First-principles data

Q: What does a mean-field microkinetic model on RPBE//rev-vdW-DF2 (worse than guessing on published processes) give for PtSi thermal ALD (PtCl2(CO)2 → SiH2Cl2 pulse sequence) on PtSi(011) (Si-terminated, b < a < c) (doses: 10 Pa for 2 s then 100 Pa for 10 s, with 5 s purges) (remark: this model missed its lab check; growth from the precursor alone may be false; the model has no sink for the precursor's carbon, so any that stays limits growth; some by-products' volatility is assumed; saturation is unsure, as dense layers rebuild the surface; no growth of PtSi; that may be false, as this functional puts deposition too far uphill)?
A: The net Pt growth per cycle (400 °C) is 0.11 atoms/nm² and the net Si growth per cycle (400 °C) is 0.057 atoms/nm².